Calculated properties

1. tetragonal LaIrAl₆ (space group P4/mmm): PBEsol heat of formation -0.53 eV per atom
2. CdSnBr6 (space group R-3): vdW-DF-cx heat of formation -0.92 eV per atom
3. orthorhombic TaAlRu (space group Pmma): PET-OMAD-S (machine-learned potential) heat of formation -0.31 eV per atom
4. hexagonal La₃MnAlS₇ (space group P6₃), FM state: HSE06 (remark: doubtful: it includes the strain energy of another functional's geometry) heat of formation -2.00 eV per atom
5. trigonal TiPtSe₂Te₂ (space group P3m1): rev-vdW-DF2 heat of formation -0.62 eV per atom
6. triclinic CaCuAuSn₂ (space group P1): PBEsol heat of formation -0.43 eV per atom
7. cubic Cr₃Fe (space group Pm-3n): PET-OMat-S (machine-learned potential) heat of formation 0.05 eV per atom
8. ScB4N5 (space group I-4): SevenNet-l3i5 (machine-learned potential) heat of formation -1.03 eV per atom
9. La4Al2O (space group I4/mmm): PBEsol heat of formation -0.93 eV per atom
10. tetragonal In₄NP₂As (space group I-42m): optPBE-vdW (remark: doubtful: it includes the strain energy of another functional's geometry) heat of formation -0.07 eV per atom
11. cubic TiCoPtAl (space group F-43m): WC heat of formation -0.76 eV per atom
12. tetragonal Hg₄Ag₅ (space group I4/mmm): SevenNet-0 (machine-learned potential) heat of formation 0.06 eV per atom
13. orthorhombic BaSrAg₂PSb (space group Imm2): r²SCAN heat of formation -0.85 eV per atom
14. trigonal Rh₃Pt₂Ni (space group P3m1): SevenNet-l3i5 (machine-learned potential) (remark: not the ground state) heat of formation 0.02 eV per atom
15. rhombohedral V₂WMo₂ (space group R-3m): RPA@r2SCAN heat of formation -0.10 eV per atom
16. monoclinic Cu₂As₂SeS (space group Pc): LDA (remark: doubtful: it includes the strain energy of another functional's geometry) heat of formation -0.09 eV per atom
17. monoclinic CsAuTeSe₂ (space group C2/c): PBEsol+D3(BJ) (remark: doubtful: it includes the strain energy of another functional's geometry) heat of formation -0.40 eV per atom
18. monoclinic PbScAuSe₃ (space group P2₁/m): rSCAN (remark: doubtful: it includes the strain energy of another functional's geometry) heat of formation -0.98 eV per atom
19. tetragonal La₂Ni₃MnGa₄ (space group P-4m2): HSE06 heat of formation -0.52 eV per atom
20. orthorhombic In₅Al₃PSb₇ (space group Pmm2): r2SCAN+rVV10 (remark: doubtful: it includes the strain energy of another functional's geometry) heat of formation -0.21 eV per atom
21. MgNi4Ga3 (space group R-3m): RPA@r2SCAN heat of formation -0.37 eV per atom
22. monoclinic Ag₂SiS₃ (space group Cc): PBEsol heat of formation -0.38 eV per atom
23. tetragonal Zr₃Au₂ (space group I4/mmm): PBEsol heat of formation -0.43 eV per atom
24. ZrGe (space group F-43m): RPA@r2SCAN heat of formation 0.28 eV per atom